| crystal | space group | theory | result | expt. |
|---|---|---|---|---|
| MgZrF6 | Fm-3m, no. 225 | r2SCAN | mass per unit volume 3.00 g/cm³; energy relative to competing phases -2 meV/atom; cohesive energy per atom 5.55 eV per atom | - |
| ordered Ba0.2Sr0.8O | R-3m, no. 166 | HSE06 | ΔH_f -2.71 eV per atom | - |
| quadruple perovskite LaCu3Cr4O12 | - | r²SCAN+U | magnetic moment per atom 0.00 μB per atom | - |
| triclinic WO3 | - | r²SCAN+rVV10 | ΔH_f -2.33 eV per atom | formation enthalpy = -843 kJ/mol (triclinic) |